Calculations on the reaction Ir(CH2CHCHCH2)(Cp)* → Ir(cyclo[CCHCHCHCH])(CH2CHCHCH2)* + H* on Ir(111) with harmonic transition-state theory on RPBE//rev-vdW-DF2 (remark: the reactant is unbound in this method, so this means little) yield a base-10 logarithm of the forward reaction rate constant in s⁻¹ at 200 °C of 7.9, a base-10 logarithm of the forward reaction rate constant in s⁻¹ at 300 °C of 8.9 and a base-10 logarithm of the forward reaction rate constant in s⁻¹ at 400 °C of 9.7.
With r²SCAN+rVV10, we obtain for Ca-doped monoclinic Hf$_{0.5}$Zr$_{0.5}$O$_2$ (P21/c) with Ca on 6.25% of cation sites and charge-compensating vacancies on 3.12% of O sites (fully relaxed, single Hf$_{15}$Zr$_{15}$Ca$_2$O$_{62}$ SQS) (remark: not checked against measurements) a smallest pseudocubic lattice constant of 5.128 Å, an intermediate pseudocubic lattice parameter of 5.217 Å and a largest of the three pseudocubic cell lengths of 5.298 Å.
Calculations on a-SiO$_2$/a-InGaZnO$_4$ interface with a nearby oxygen vacancy (1.6 Å into the amorphous SiO2 from interface 1, total charge 0, reaction: the O vacancy + H2 → 2 H on its cations) with r²SCAN+rVV10 + transition-state theory with a kT/h prefactor (remark: one path at one site in one model; the bonds that change differ from those named; may include a change elsewhere in the stack; not checked against measurements) yield a decadic logarithm of the forward rate constant in 1/s, corrected for zero-point energy, at 125 °C of -8.7, a decadic logarithm of the forward rate constant in 1/s, corrected for zero-point energy, at 400 °C of 0.4, a log10 of the ZPE-corrected reverse rate constant in s⁻¹ at 125 °C of -12.0 and a log10 of the ZPE-corrected reverse rate constant in s⁻¹ at 400 °C of -1.6.
With r2SCAN, we obtain for glide on (111) with slip vector 1/6[11$\bar{2}$] in carborundum in #216 (glide set, electron-doped to 2×10²⁰ e⁻/cm³) (remark: not checked against measurements) an unstable stacking fault energy γ$_{usf}$ with relaxation only normal to the slip plane of 3071 mJ/m², a position of the unstable stacking fault as a fraction of the slip vector (normal relaxation only) of 0.5, a peak restoring shear stress from the GSFE curve, normal-only relaxation of 54.81 GPa and a generalised stacking fault energy at complete slip, with relaxation restricted to the normal direction of 27.4 mJ/m².